According to HSE06@PBE, a nanosheet of bulk Janus 3R-MoSSe (1-layer) (remark: doubtful) has a CBM depth below vacuum of 3.15 eV.
At the LDA level, YSc2AlO6 [R3, rhombohedral] shows a θD^el of 641.2 K.
At the PBEsol level, a Co3Fe(111) slab [Pm-3m, cubic] (6.0 Å thin film) shows a work function of 5.19 eV.
According to PBE, ordered Tl3Ta0.5Nb0.5Se4 [P-43m, cubic] has a density ρ of 6.776 g/cm³, an avg. NN distance rNN of 2.745 Å, a cell length a of 8.054 Å, an average nearest-neighbor distance around Nb (CN = 4) of 2.419 Å and an average nearest-neighbor distance around Ta (CN = 4) of 2.417 Å.